Crystal	Symmetry	Case	Functional	Remark	Result
AgBiCs2F6	Fm-3m, cubic	neutral antisite Ag on the Cs sublattice, 30-atom cell, from the pure elements	DFT (r2SCAN)	-	formation energy 4.3 eV
GeSi2	P-3m1, trigonal	Bi atom occupying a Ge lattice site, under +1% of biaxial strain in the (0001) plane ({111} on the underlying cubic axes), 1 in 8	DFT (PBEsol)	-	unit-cell parameter a 3.934 angstrom; c-axis length 9.566 angstrom; mean dopant–neighbour distance over the 4 closest atoms 2.660 angstrom; per-atom volume change ΔV/V0 0.974 %
W3S5Te	Cm	sheet, 2 layers	HSE06@PBE	doubtful	electron affinity χ 3.1 eV
Ge2PbSi	P3m1, trigonal	neutral Pb vacancy defect (next to 3 Ge and 1 Si), 32-atom cell, from the pure elements	LAK	doubtful: it includes the strain energy of another functional's geometry	formation energy 0.2 eV
Cd5Se6Zn	R3, rhombohedral	Al atom occupying a Cd lattice site (site 2 of 3), 1 in 10	DFT (PBEsol)	-	substitution energy E_sub 0.5 eV
B6CoFeNi4	Cm, monoclinic	-	PET-OMat-S (machine-learned potential)	-	average volume per atom 8 Å^3/atom
MnP-type NiSi	Pnma	(100) surface, 5.2 Å film	DFT (PBE)	-	density of states within about 0.2 eV of the Fermi energy 0.722 states/eV per atom
AuCuIn8Mn2	P422, tetragonal	-	DFT (PBEsol)	not the ground state	net spin moment 0.5 μB/atom
(001) Ge surface	-	7.1 Å film, hydrogen-capped	revPBE+D3(BJ)	-	calculated band-gap energy 1.7 eV
AlGaIn2O6	R3, rhombohedral	-	DFT (LDA)	-	G_VRH 88.35 GPa; Hill-averaged Young's modulus 232.5 GPa; maximum phonon frequency at Γ (simulation cell) 664.5 cm^-1; mixing enthalpy with respect to R32 InAlO3 and R32 InGaO3 -1.187 meV per atom; polycrystalline Poisson's ratio ν (Hill average) 0.316; speed of sound (longitudinal, polycrystalline) 7.049 km s⁻¹
As3In6PSb2	P3m1, trigonal	Hg atom occupying an In lattice site (site 1 of 6), 16.7% Hg	DFT (PBE)	-	unit-cell parameter a 4.039 angstrom; c-axis length 21.14 angstrom; mean dopant–neighbour distance over the 6 closest atoms 2.946 angstrom; per-atom volume change ΔV/V0 -0.836 %
GeBiSbTe4	R3m	-	GLLB-SC	-	harmonic mean of the directional hole effective masses 0.080 mₑ
(010) CGe2Si2Sn surface	Imm2, orthorhombic	7.7 Å film	vdW-DF-cx	-	work function 4.9 eV
(001) rock-salt PbSe surface	Fm-3m, cubic	9.4 Å film	DFT (PBE)	-	ionisation energy 4.5 eV
GaInSe2	Pm, monoclinic	isolated sheet, 2 layers	HSE06@PBE	-	calculated minimum vertical band gap 1.847 eV
Pb2STe	R-3m	(11-20) surface, 8.7 Å film	DFT (LDA)	-	calculated minimum vertical band gap 1.119 eV
Ta3NbP4	C2	-	PET-MAD-S 1.6 (machine-learned potential)	-	G_VRH 99.05 GPa; Hill-averaged Young's modulus 248.3 GPa; maximum phonon frequency at Γ (simulation cell) 382.8 cm^-1; mixing enthalpy with respect to I41md NbP and I41md TaP -1.128 meV per atom; polycrystalline Poisson's ratio ν (Hill average) 0.254; speed of sound (longitudinal, polycrystalline) 5.479 km s⁻¹
PdNb2S6	C2/m	sheet, 1 layer	r2SCAN+D3(BJ)	-	formation energy from the elements -0.9 eV atom⁻¹
MgReN2	P63/mmc	-	DFT (r2SCAN)	-	formation energy from the elements -0.4 eV atom⁻¹
(11-20) AlGaP2 surface	P3m1, trigonal	7.8 Å film	revPBE+D3	-	ionisation energy 5.6 eV
(100) BiGaIrNi surface	Pmn2_1, orthorhombic	3.9 Å film	DFT (r2SCAN)	-	nearest-neighbor distance averaged over all atoms 2.418 angstrom; extent of the slab's atomic coordinates along the surface normal 3.207 angstrom; minimum interatomic distance 2.323 angstrom
Hf2SSe3	Pm, monoclinic	isolated sheet, 1 layer	r2SCAN+rVV10	-	me* 0.37 mₑ
(10-10) CrMn3Te4 surface	P-3m1, trigonal	3.6 Å film	DFT (PBEsol)	not the ground state; doubtful	density of states within about 0.2 eV of the Fermi energy 0.766 states/eV per atom; spin polarization near EF -4.74 %
In3GaSe2S2	P3m1	Sn substituting for In (next to 1 In and 3 S), 1 in 12	PBE+D3(BJ)	doubtful: the moment doesn't fit the electron count, so bands are partly filled on this k-mesh	total magnetic moment per cell 0.661 μ_B; largest local spin magnetic moment μ_spin 0.106 μ_B